Calculated properties

Q: What does r2SCAN+rVV10 give for Nb$_5$Se$_8$ in C2/m?
A: The interlayer spacing in the crystal is 13.02 Å and the min. interlayer contact length is 3.58 Å.

Task: estimate the r2SCAN+rVV10 result for the (33-1) surface of HgZn2Se3 in Cc (ending in HgZn2Se2 over Se, from the bulk band edges).
Answer: valence band maximum below the vacuum level 5.8 eV

Q: What does HSE06 give for a lithium-for-strontium substitution in SrTeO$_4$ in Pbcn?
A: The transition level ε(0/−1) measured from the VBM is 1.30 eV and the transition level ε(0/−1) measured down from the CBM is 3.02 eV.

Q: What does r2SCAN with HSE06 band edges give for a lanthanum-for-mercury substitution in HgZnS$_2$ in Pmn2$_1$ (growth conditions giving the lowest defect formation energy)?
A: The energy of formation for net charge +1 with the electron chemical potential at the VBM is 0.15 eV, the energy of formation for net charge 0 with the electron chemical potential at the VBM is 1.64 eV and the energy of formation for net charge -1 with the electron chemical potential at the VBM is 3.79 eV.

Task: estimate the r²SCAN result for a (0001) slab of TiNbC$_2$ in R$\bar{3}$m (top layer a half layer of Ti, then C).
Answer: surface energy σ 3.9 J/m^2

Q: What does r2SCAN+rVV10 give for a (013) slab of TaRuSe$_4$ in Pmn2$_1$ (top layer Se, then Se, Se, Ta (out of Ta$_2$Se$_2$), Se, Ru, Se, TaSe and Se)?
A: The electron work function is 5.6 eV.

Task: estimate the r2SCAN with HSE06 band edges result for Si on Mg's site in clinoenstatite (MgSiO3) in P21/c (site 4e at 0.24 0.01 0.46) (remark: further charges may be stable).
Answer: number of unpaired electrons in the +2 charge state 0.00, number of unpaired electrons in the +1 charge state 1 and number of unpaired electrons in the 0 charge state 0.00

Task: estimate the HSE06 result for a (10$\bar{1}$1) slab of Sr$_3$GaN$_3$ in P6$_3$/m (top layer Sr, then N, from the bulk band edges).
Answer: valence band maximum below the vacuum level 2.7 eV